Simulation summary

Task: estimate the SCAN+rVV10 result for CaN6 (P21/m, monoclinic).
Answer: cell volume per atom 12.7 Å3/atom